{"compound": "Sn_S in free-standing monolayer 2H-MoS2", "method": "HSE06 hybrid DFT", "remark": "such sites, shapes and spins missed their lab check", "N_↑ − N_↓ (q = +2) [μ_B]": 0.0, "shortest Sn–S interatomic distance at charge +2 [Å]": 2.80, "Bader charge of Sn for the defect in charge state +2 [e]": 0.88, "N_↑ − N_↓ (q = +1) [μ_B]": 1, "shortest Sn–Mo interatomic distance at charge +1 [Å]": 3.05, "Bader charge of Sn for the defect in charge state +1 [e]": 0.72}